Calculated properties

Compound & System & Functional & Remark & E_ads before reaction (negative = bound) [eV] & net reaction energy including product desorption, relative to the separated reactants [eV] & Reaction energy to the adsorbed products, referenced to the separated reactants, excluding desorption [eV] & Energy of the desorbed gaseous product relative to its adsorbed state [eV] \\
\hline
Si(111):H with one H per top Si & etch step (*Si)Si(OH)3 + H2O(g) → *SiH + Si(OH)4(g) (H2O breaking the last Si-Si back bond), surface unit cell of 1.15 nm² & ωB97M-V//r2SCAN+rVV10 & not checked against measurements; the reference surface relaxed to a lower form & -0.47 & -0.87 & -1.15 & 0.28 \\